Simulation summary

Compound  Space group  Theory  Result  expt.
C18H32CuN2O8P2  P-1  r2SCAN+rVV10 shifted to the HSE06 gap  refractive index n at 30° from [010] (λ = 589 nm) 1.55; refractive index n at 30° from [100] (λ = 589 nm) 1.68; 589 nm refractive index for polarization 35° off the c-axis 1.76  -
FNa2NiO4P  P21/c  r2SCAN+U shifted to the HSE06 gap  refractive index nc at 589 nm 1.59; RI at 589 nm (along b) 1.60; refractive index n at 589 nm for polarisation normal to (100) 1.60  -
KTP-type AgO5PTi  -  r2SCAN shifted to the HSE06 gap  refractive index n along [100] at λ = 589 nm 1.94; RI at 589 nm (along b) 1.96; refractive index nc at 589 nm 1.98  -
BaF8Sc2  C2  r2SCAN shifted to the HSE06 gap  589 nm refractive index for polarization 23° off the c-axis 1.50; RI at 589 nm (along b) 1.50; refractive index n at 12° from [100] (λ = 589 nm) 1.52  -
Mg30NbNiO32  P4/mmm  r2SCAN+U shifted to the HSE06 gap  refractive index at 589 nm (E ⊥ c) 1.69; refractive index nc at 589 nm 1.74  -
CsH3O6Se2  P1  r2SCAN shifted to the HSE06 gap  589 nm refractive index for polarization 14° off the c-axis 1.70; refractive index n at 33° from [100] (λ = 589 nm) 1.76; refractive index n at 18° from [010] (λ = 589 nm) 1.77  -
BiI3  P-31m  r2SCAN shifted to the HSE06 gap + spin-orbit coupling  refractive index at 589 nm (E ⊥ c) 3.85; refractive index nc at 589 nm 3.51  BiI3 (R-3): refractive index 2.48 (single crystal, in the basal plane), refractive index 2.26 (single crystal, along c)
Th(SO4)(TeO3)  P21/c  r2SCAN+rVV10 shifted to the HSE06 gap  refractive index at 589 nm nearly normal to the bc plane 1.87; RI at 589 nm (along b) 1.92; 589 nm refractive index for polarization 5° off the c-axis 1.97  -
orthorhombic Ba2P4Si  -  r2SCAN+rVV10 shifted to the HSE06 gap  refractive index n along [100] at λ = 589 nm 3.32; RI at 589 nm (along b) 3.99; refractive index nc at 589 nm 3.38  -
CrNa2S4Sc  P2/m  r2SCAN shifted to the HSE06 gap  refractive index along c* at a wavelength of 589 nm 2.46; refractive index n along [100] at λ = 589 nm 2.78; RI at 589 nm (along b) 2.80  -
AsCsO6W  Ima2  r2SCAN shifted to the HSE06 gap  refractive index n along [100] at λ = 589 nm 2.12; RI at 589 nm (along b) 2.20; refractive index nc at 589 nm 2.15  -
CuPtSbSe3  P212121  r2SCAN shifted to the HSE06 gap  refractive index n along [100] at λ = 589 nm 4.29; RI at 589 nm (along b) 4.38; refractive index nc at 589 nm 4.37  -